Simulation summary

PBEsol gives Nb<sub>2</sub>Se<sub>8</sub>TaV (space group Cmmm) (remark: doubtful: it includes the strain energy of another functional's geometry) a heat of formation of -0.61 eV per atom.
WC predicts that zinc blende NNb (space group F-43m) (remark: doubtful: it includes the strain energy of another functional's geometry) has a relative energy (rocksalt phase = 0) of 325.1 meV per atom.
PBEsol predicts that AuNaTe (space group Cmcm) (lattice fixed to that of AgAuTe) (remark: without LO-TO splitting) has an ω<sub>max</sub>(Γ) of 189 1/cm.
PBE+D3(BJ) gives Ga<sub>3</sub>InS<sub>2</sub>Se<sub>2</sub> (space group P3m1) an average electron effective mass of 0.14 m_0.
PBEsol predicts that In<sub>4</sub>MgO<sub>8</sub>Zn (space group F-43m) has an average volume per atom of 12.8 A^3/atom.
PBEsol gives GeSi<sub>3</sub>Ti<sub>2</sub>Zr<sub>2</sub> (space group Pm) a density of states N(E) averaged over approximately E<sub>F</sub> ± 0.2 eV of 0.284 states/eV per atom.
In experiments on AlSb (F-43m), the Poisson's ratio is 0.33 (zincblende), the Knoop hardness is 4 GPa, the longitudinal speed of sound is 4.85 km/s (298 K), the transverse speed of sound is 2.84 km/s and the Debye temperature is 292 K. PBEsol predicts that AlSb (space group F-43m) has a Poisson's ratio (Voigt–Reuss–Hill average) of 0.273, an empirical-model Hv of 4.388 GPa, a longitudinal sound velocity v<sub>l</sub> (polycrystalline) of 4.682 km/s, a polycrystalline shear wave velocity of 2.617 km/s and a Debye temperature derived from elastic moduli of 282.0 K.
In experiments on HfO3Sr (cubic perovskite, Pm-3m) at ambient pressure, the band gap is 6.1 eV. GW (G0W0@PBE) gives cubic perovskite HfO<sub>3</sub>Sr (at 6 GPa) a computed band gap of 5.58 eV.
rev-vdW-DF2 predicts that GeSe<sub>2</sub>Sn (space group Pmc2<sub>1</sub>) has a directionally averaged hole effective mass (harmonic mean) of 0.356 m_0.
AM05 predicts that Al<sub>2</sub>N<sub>3</sub>Sc (space group P3m1) (+4.5% [1-100] uniaxial strain) (remark: doubtful) has a directionally averaged hole effective mass (harmonic mean) of 2.407 m_0.
Stillinger-Weber (force field) gives CdHgS<sub>3</sub>Zn (space group P3m1) a bulk elastic modulus of 77 GPa.
HSE06@PBE predicts that Na3As-type AsK<sub>3</sub> (space group P6<sub>3</sub>/mmc) has a computed lowest direct band-gap energy E<sub>dir</sub> of 0.685 eV.
PBEsol predicts that alpha-Pt<sub>2</sub>Si has a density of states N(E) averaged over approximately E<sub>F</sub> ± 0.2 eV of 0.254 states/eV per atom, a mean Fermi speed of 10.41 10⁵ m/s, a ħω_p (directional average) of 7.045 eV, a Drude plasma frequency for light polarized in the basal plane of 5.912 eV, a ħω_p,c of 8.887 eV and a direction-averaged ρλ of 11.28 10⁻¹⁶ Ω m².
PBE+U predicts that OSe<sub>3</sub>Zn<sub>4</sub> (space group R3m) has an average volume per atom of 20.2 A^3/atom.
HSEsol predicts that Ge2SiC (space group R3m) has a computed band gap of 0.00 eV.
revPBE gives CoMnNiPd (space group Pmm2) ((100) plane strained biaxially by +2.25%) a net magnetic moment μ of 1.60 Bohr magnetons per atom.
HSE06@PBE predicts that LiSbSe<sub>6</sub>Zr<sub>2</sub> (space group Pmm2) (at 2 GPa) has a computed band gap of 1.07 eV.
rSCAN gives GeSi<sub>2</sub>Sn (space group R3m) (remark: doubtful: the gap is so narrow that the bands may be crossed or inverted) a computed lowest direct band-gap energy E<sub>dir</sub> of 0.114 eV.
PBE+D3(BJ) predicts that CdHgAsCl (space group P3m1) has an a-axis length of 4.471 Å, a c of 6.917 Å, a ρ of 5.871 g/cm^3 and an average nearest-neighbor distance ⟨d<sub>NN</sub>⟩ of 2.632 Å.
LDA predicts that Se<sub>4</sub>SnV (space group P-3m1) has a net magnetic moment μ of 0.18 Bohr magnetons per atom.
PBE predicts that TiS (space group P63/mmc) (+2.25% biaxial strain in the (0001) plane) (remark: without LO-TO splitting) has an ω<sub>max</sub>(Γ) of 337 1/cm.
r2SCAN predicts that RbCaV3O9 (space group P-6c2) has a net magnetic moment μ of 0.00 Bohr magnetons per atom.
HSE06 gives O<sub>8</sub>TiZr<sub>3</sub> (space group P2/m) a computed lowest direct band-gap energy E<sub>dir</sub> of 4.066 eV.
In experiments on S3Sb2 (orthorhombic, Pnma), the band gap is 1.72 eV (298 K, direct). HSE06@PBE gives S<sub>3</sub>Sb<sub>2</sub> (space group R-3m) a computed band gap of 0.56 eV.